Ti$_{4}$AuAl$_{3}$ (P4/mmm, No. 123), using the Ti$_{4}$AuIn$_{3}$ cell parameters
functional: r2SCAN+SOC
density of states within about 0.2 eV of the Fermi energy: 0.953 states/eV per atom

L10 FeNi$_{2}$Ga
functional: DFT (PBEsol)
theoretical density: 8.937 g/cm³
mean nearest-neighbour (NN) spacing: 2.499 Å
lattice parameter a: 3.620 Å
c-axis length: 6.889 Å
average distance from the Ni site to its 12 nearest neighbors: 2.519 Å

Mn$_{2}$SeTe (Cm, No. 8)
functional: PBEsol+U
maximum local spin moment: 4.515 μ_B

In$_{4}$P$_{3}$As (R3m, No. 160)
functional: GW (G0W0@r2SCAN)
calculated lowest direct band-gap energy E$_{dir}$: 0.963 eV

SnSe (P$\bar{6}$m2, No. 187)
functional: DFT-LDA
density of states within about 0.2 eV of the Fermi energy: 0.325 states/eV per atom
average v$_{F}$: 7.086 10⁵ m/s
G$_{H}$: 15.50 GPa
isotropic Young's modulus in the Voigt–Reuss–Hill (VRH) scheme: 42.30 GPa
elastic stiffness constant C$_{11}$: 52.69 GPa
elastic stiffness constant C$_{12}$: 38.40 GPa
measured: SnSe (α, Pnma): shear modulus = 16 GPa, Young's modulus = 39 GPa

Fe2Co3Ga (P-3m1)
functional: DFT-LDA
net spin moment: 1.53 Bohr magnetons per atom

MnCo$_{2}$PtNi$_{4}$ (P4/mmm, No. 123)
functional: HSE06 hybrid DFT
net spin moment: 1.49 Bohr magnetons per atom

MgZn$_{2}$HgSe$_{4}$ (Aem2, No. 39)
functional: DFT (PBEsol)
ΔE$_{f}$: -0.68 eV per atom

BaTl$_{2}$Se$_{2}$O$_{8}$ (R$\bar{3}$m, No. 166)
functional: SevenNet-0 (machine-learned potential)
elastic stiffness constant C$_{44}$: 4.65 GPa
polycrystalline Poisson's ratio ν (Hill average): 0.400
longitudinal sound speed in the polycrystalline material: 1.664 km s⁻¹
aggregate shear-wave velocity V$_{S}$: 0.678 km s⁻¹
elastic Debye temperature θ$_{D}$: 86.45 K

Gd$_{3}$SbO$_{3}$ (C2/m, No. 12)
functional: DFT (PBEsol)
remark: not the ground state
min. Gd–1NN distance: 2.208 Å
d$_{max}$ from Gd to its first coordination shell: 2.431 Å

Al$_{2}$Ni (I4$_{1}$/amd, No. 141)
functional: SG4
mean atomic volume: 13.9 Å^3/atom

MgBeCd4Se6 (P3m1)
functional: SCAN+rVV10
orientationally averaged effective hole mass (harmonic average): 0.331 m_e